Simulation summary

At the r2SCAN+rVV10 level, the Cu_n cluster (n = 3) on a 4H-SiC(0001) slab with all top Si atoms singly H-terminated (remark: this method missed its lab check; reactions weren't searched for, so a lower one may exist) shows an energy of the configuration with broken surface bonds relative to the lowest-energy intact one of -0.86 eV.
At the PBEsol at r2SCAN's lattice level, O_{i}–Au_{Si} in Si (charge 0, Cs symmetry, local vibrational mode: the highest of 2, an asymmetric Si-O-Si stretch) shows a harmonic vibrational frequency (64-site supercell, single k-point) of 1044 cm-1.